Relaxed structures from a DFT study of H on As's site in GaAlAs2 (P-4m2)

They can include metastable forms and reference structures, such as a clean host or a free molecule. Learned potentials proposed many of the starting structures, and made any amorphous part.

A periodic cell (Al12As23Ga12H, charge -2), relaxed in r2SCAN with forces of up to 0.11 eV/Å left:
48
Lattice="-4.0142 -8.0284 -5.6691 4.0142 -8.0284 5.6691 -8.0284 4.0142 5.6691" pbc="T T T"
Ga -4.394 -7.689 -5.213
Al -5.664 -6.284 -3.076
Al -2.385 -5.787 -3.123
Al -1.975 -10.103 -2.779
H -4.014 -6.02 -2.668
As -2.029 -7.942 -1.592
As -6.026 -4.151 -1.581
As -6.035 -8.123 -1.465
As -2.02 -3.97 -1.471
As -1.808 -12.11 -1.292
Ga -3.992 -8.073 -0.088
Ga -8.063 -4.015 -0.114
Ga -4.06 -4.019 -0.092
Ga -3.925 -12.111 -0.019
As -4.013 -6.041 1.345
As -4.003 -10.071 1.38
As 0.022 -10.048 1.358
As -8.036 -6.022 1.371
As 0.016 -6.023 1.377
As -8.13 -2.021 1.377
As -4.051 -2.025 1.377
As 0.014 -2.021 1.46
Al -6.005 -10.06 2.834
Al -1.977 -10.1 2.782
Al 1.994 -9.973 2.826
Al -2.008 -6.061 2.774
Al -6.016 -6.028 2.775
Al -2.02 -2.109 2.821
Al -6.084 -1.995 2.773
Al 2.008 -6 2.851
As -2.007 -8.072 4.181
As -5.986 -8.019 4.192
As -1.979 -4.098 4.241
As -6.013 -4.009 4.188
As -6.032 0.012 4.204
As 1.989 -8.001 4.255
As -6.217 -11.973 4.371
Ga -3.991 -8.052 5.614
Ga -0.036 -8.007 5.641
Ga -8.069 -4.014 5.567
Ga -8.042 0.028 5.637
Ga -4.016 -0.017 5.635
Ga -4.007 -4.036 5.651
Ga -7.63 -8.373 6.059
As -3.999 -6.037 7.079
As 0.069 -6.043 7.141
As -4.013 -2.022 7.068
Al -2.009 -5.935 8.553

A periodic cell (Al12As23Ga12H, charge -1, atomic moments summing to 0.5 μB), relaxed in r2SCAN:
48
Lattice="-4.0142 -8.0284 -5.6691 4.0142 -8.0284 5.6691 -8.0284 4.0142 5.6691" pbc="T T T"
H -4.119 -6.059 -2.961
Al -2.284 -5.914 -2.907
Al -2.026 -10.062 -2.827
Al -5.858 -6.095 -2.737
As -2.041 -7.992 -1.504
As -1.899 -12.098 -1.412
As -6.042 -8.099 -1.372
As -6.031 -4.022 -1.411
As -2.037 -3.972 -1.421
Ga -0.088 -15.597 0.021
Ga -3.923 -12.087 -0.03
Ga -3.993 -8.051 -0.01
Ga -8.083 -4.012 -0.03
Ga -4.031 -3.992 0.017
Ga -0.023 -3.928 -0.005
As 0.022 -10.221 1.331
As -3.955 -10.068 1.382
As -8.053 -6.025 1.402
As -4.016 -6.031 1.413
As -0.017 -6.026 1.359
As -8.159 -2.013 1.424
As -4.051 -1.998 1.445
As -0.007 -1.835 1.397
Al -5.964 -10.053 2.773
Al -1.942 -10.077 2.799
Al -6.039 -6.04 2.807
Al -1.995 -6.045 2.814
Al 1.969 -6.025 2.793
Al -6.105 -2.005 2.822
Al -1.997 -2.026 2.827
As -6.072 -12.019 4.222
As -5.988 -8.062 4.181
As -1.979 -8.062 4.218
As 1.981 -8.031 4.181
As -6.027 -4.03 4.215
As -1.96 -4.047 4.233
As -6.045 0.009 4.23
Ga -4.004 -8.067 5.619
Ga -8.061 -4.08 5.615
Ga -3.997 -4.032 5.639
Ga 0.022 -8.033 5.655
Ga -4.049 -0.025 5.681
Ga -7.845 -8.584 5.782
As -3.976 -6.049 7.054
As 0.134 -6.04 7.118
As -4.013 -2.04 7.076
Al -6.024 -6.027 8.448
Al -1.962 -6.008 8.489
